First-principles data

According to DFT (PBEsol), Au1 Sb31 Sc32 (space group Im-3m, no. 229) has a magnetic moment per atom of 0.00 Bohr magnetons per atom.

According to DFT (r2SCAN), Ag2 Be1 Se4 Si1 (space group I-4, no. 82) has an enthalpy of formation of -0.48 eV atom⁻¹.

According to DFT (r2SCAN), Co1 Fe1 V2 Zr2 (space group Amm2, no. 38) has a Wulff shape elongation of 1.02, a Wulff shape flatness of 1.05, an area-weighted mean surface energy from the Wulff construction of 2.20 J/m^2, a 5 nm particle formation energy of 0.158 eV atom⁻¹ and a sphericity (Wulff construction) of 0.96.

At the r2SCAN+rVV10 level, B1 Be1 Li1 O3 (space group P-1, no. 2) shows an enthalpy of formation of -2.72 eV atom⁻¹.